First-principles data

Crystal  Symmetry  Functional  Volume [Å³/atom]
monoclinic Li3Co2GaO6  C2/m, monoclinic  r2SCAN+U  8.2
Ca2Ge3O8  C2/m  r2SCAN+rVV10  11.5